Calculated properties

pristine Mo(110) compared to a-Ta₂O₅ with a surface OH density of 4.7 per nm², initial uptake of MoO2Cl2 after the inhibitor aniline (100 Pa; a layer with a one-molecule gap in each cell wherever it stays), 10 Pa precursor partial pressure
functional: transition-state theory on rev-vdW-DF2//r²SCAN+rVV10 (no better than guessing on published processes)
remark: this method missed its lab check on sticking probabilities; first steps on ideal surfaces, not a film's selectivity; one patch of a glass that a learned potential made; the slab has a lower form; this approach missed its lab check on selectivity; uptake on Mo(110) may be too high; uptake on Ta2O5 may be too low
log10 of the relative uptake rate on Mo(110) versus Ta₂O₅ at 250 °C: 6.2
log10 of the relative uptake rate on Mo(110) versus Ta₂O₅ at 400 °C: 5.8
log10 of the relative uptake rate on Mo(110) versus Ta₂O₅ at 550 °C: 5.6